First-principles data

MS0 gives rhombohedral KIrS2 [R3m] a direction-averaged hole mass mh (harmonic mean) of 0.997 m0. PBEsol predicts that trigonal BaAg2Se2 [P-3m1] has a ΔHf of -0.87 eV atom⁻¹. r2SCAN predicts that rhombohedral ordered Mg0.5Zn0.5SnO3 [R3] has a calculated smallest valence-to-conduction band gap at the same k-point of 2.838 eV. r²SCAN+D3(BJ)+SOC predicts that tetragonal PtRhB2 [I-4m2] (at 3 GPa) has a calculated Eg of 0.00 eV. rev-vdW-DF2 gives trigonal GaPSiS [P3m1] (remark: without LO-TO splitting) a maximum zone-center phonon frequency (no LO-TO splitting) of 480 1/cm. HSE06 predicts that FeIn3 [P42/mnm] has a Poisson's ratio νH in the Hill approximation of 0.243, a longitudinal sound velocity vl (polycrystalline) of 4.465 km/s, a polycrystalline transverse sound velocity of 2.602 km/s and a Debye temperature from elastic constants of 313.5 K. HSE06 predicts that orthorhombic HfRhNiCu [Pmmm] (+0.8% biaxial strain in the (001) plane) (remark: without LO-TO splitting) has a maximum zone-center phonon frequency (no LO-TO splitting) of 238 1/cm. PBEsol gives Ge6Se5Te [C2/m] an average volume per atom of 22.2 Å³/atom. PET-MAD-S 1.6 (machine-learned potential) predicts that rhombohedral ordered Cd0.75Hg0.25Te [R3m] (at 0.5 GPa) has an average volume per atom of 34.8 Å³/atom. r2SCAN predicts that trigonal TiTa3Nb2C6 [P3m1] has a DOS within ~0.4 eV of EF of 0.313 states/eV per atom. r2SCAN gives ZnSbP [I212121] an average volume per atom of 22.6 Å³/atom. vdW-DF-cx gives Ca2ZnNi2 [Immm] a DOS within ~0.2 eV of EF of 0.507 states/eV per atom. PET-MAD-S 1.6 (machine-learned potential) gives monoclinic ordered CuAl0.5Ga0.5I4 [C2] a polycrystalline transverse sound velocity of 1.293 km/s and a Debye temperature from elastic constants of 127.7 K. r2SCAN gives tetragonal CaGaAlS4 [P4/nbm] a ΔHf of -1.48 eV atom⁻¹. SevenNet-l3i5+D3(BJ) (machine-learned potential) predicts that monoclinic La3BiO3 [C2/m] has a ΔHf of -2.87 eV atom⁻¹. HSE06 predicts that SnSi7 [R3m] (-3% biaxial strain in the (0001) plane, other dimensions held) has a calculated Eg of 0.00 eV. LDA gives TaVRu2 [P4/mmm] (remark: without LO-TO splitting) a maximum zone-center phonon frequency (no LO-TO splitting) of 257 1/cm. WC gives L12 NbRh3 (+3% biaxial strain in the (110) plane) a calculated Eg of 0.00 eV. LDA predicts that orthorhombic Ta2NbAsP2 [Amm2] (-2% uniaxial strain along [001]) has an average volume per atom of 15.6 Å³/atom. LAK gives rhombohedral CuSnAsTe [R3m] a DOS within ~0.2 eV of EF of 0.169 states/eV per atom and an average electron speed at the Fermi level of 4.171 10⁵ m/s. HISS gives tetragonal HfAlC2 [P4/mmm] (+1.2% uniaxial strain along [001]) an average volume per atom of 11.4 Å³/atom. PET-MAD-S 1.6 (machine-learned potential) gives Pb3Sn2Se2Te3 [Imm2] a lowest optical phonon frequency at Γ (imaginary shown as negative) of -86.20 1/cm. HISS predicts that orthorhombic VRu2 [Immm] (on the lattice of VNi2) has a calculated Eg of 0.00 eV. rVV10 predicts that orthorhombic mercury oxide (+3.38% shear strain between [100] and [001]) has a strain energy per atom of 0.510 meV/atom and a tangential stress of 0.285 GPa.